DFT results

| Formula | Case | Theory | Remark | Isotropic ²⁷Al hyperfine coupling a [MHz] | Axial ²⁷Al hyperfine coupling b (A∥ = a + 2b) [MHz] |
|---|---|---|---|---|---|
| AlN | (Ca(Al) + Zr(Al)) complex, charge +1, spin 1/2, about C1 symmetry, nucleus: Al with 4 N at 1.85 to 1.90 Å, 1.9 Å from the atom with the most spin, the lower in isotropic coupling's size of 2 such | DD-PBE0 on HSE06 geometries | the isotropic part lacks core polarization | -27.1 | 0.78 |